Computed values

HSE gives Pd2AlBi [P4/mmm, #123] a calculated energy band gap of 0.0 eV.
r²SCAN+rVV10 predicts that C22H18O8Zn [C2] has a calculated energy band gap of 2.5 eV.
r²SCAN gives YScAu [Pnma, #62] a calculated energy band gap of 0.0 eV.
HSE gives Na2Sn3Br8 [C2/m, #12] a calculated energy band gap of 3.1 eV.
HSE predicts that KP5 [Pmc2_1, #26] has a calculated energy band gap of 1.9 eV.
HSE predicts that RbTaTeO6 [Imma, #74] has a calculated energy band gap of 4.1 eV.
HSE gives CsRb2Bi2Br9 [P-3m1, #164] a calculated energy band gap of 3.1 eV.
HSE predicts that Tl3NpSb2Te6 [C2/m, #12] has a calculated energy band gap of 0.9 eV.
HSE gives CuMnZrS4 [Imma, #74] a calculated energy band gap of 0.0 eV.
HSE predicts that Y3RuO7 [Amm2] has a calculated energy band gap of 2.3 eV.
HSE predicts that NiAs-type manganese(II) selenide [P6_3/mmc, #194] has a calculated energy band gap of 2.1 eV. When MnSe (NaCl type, Fm-3m) is measured, the band gap is 2.5 eV.
HSE gives PbPrO2Cl [P2_1/m, #11] (remark: 4f levels left out) a calculated energy band gap of 4.1 eV.
r²SCAN predicts that PrGdCu2O2S2 [P4mm, #99] (remark: 4f levels left out) has a calculated energy band gap of 2.0 eV.
HSE gives K2AgGa3F12 [R-3m] a calculated energy band gap of 5.0 eV.
r²SCAN gives Mg2Zr2CuAgAu2 [P-4m2, #115] a calculated energy band gap of 0.0 eV.
HSE gives Ag2HgAuCl6 [P1] a calculated energy band gap of 1.5 eV.
GW (G₀W₀@r²SCAN) gives suanite (magnesium pyroborate) a calculated energy band gap of 8.9 eV.
HSE predicts that NaNdSe2 [R-3m] (remark: 4f levels left out) has a calculated energy band gap of 2.5 eV.
HSE gives Ag(O2)2F [C2/m, #12] a calculated energy band gap of 2.5 eV.
HSE gives GdScCCl2 [P3m1, #156] a calculated energy band gap of 1.4 eV.
HSE predicts that Fr3MnF6 [I4/mmm, #139] has a calculated energy band gap of 3.4 eV.
HSE gives Ba2Sn2Ge [C2/m, #12] a calculated energy band gap of 0.0 eV.
r²SCAN+rVV10 gives Cs2LiGeCl5 [Cmc2_1, #36] a calculated energy band gap of 3.1 eV.
HSE predicts that RbPdH2 [Cmcm, #63] has a calculated energy band gap of 0.0 eV.